## In5Al4P9 in I-4m2, bands: hse06, direction: slowest, kelvin: 300, field: 100, length: 50
ensemble Monte Carlo (on r²SCAN's valleys corrected by HSE06) results
remark: with couplings borrowed from higher states
slowest-direction electron v$_{peak}$: 0.98 10⁷ cm/s
field E at which electron v$_d$ reaches 90% of v$_{peak}$ (slowest direction): 74 kV/cm
drop in electron drift velocity from the peak-velocity field to twice that field, along the slowest direction: 15 %
electron drift velocity at 100 kV/cm along the slowest direction: 0.96 10⁷ cm/s
mean electron energy ⟨ε⟩ at an electric field of 100 kV/cm in the slowest direction: 0.12 eV
average electron velocity over the first 50 nm at 100 kV/cm along the slowest direction: 0.96 10⁷ cm/s